* alpha-cristobalite SiO2 (101) surface, single silanol coverage 4.9 /nm², reaction O-H* + SiMe3Cl + NH3 → O-SiMe3* + NH3·HCl (first ligand exchange), 1.63 nm² cell: r2SCAN+rVV10 (remark: not checked against measurements) co-adsorption energy of the two molecules in the initial state, with negative values meaning binding -1.23 eV, E(adsorbed products) − E(separated reactants), before desorption -1.79 eV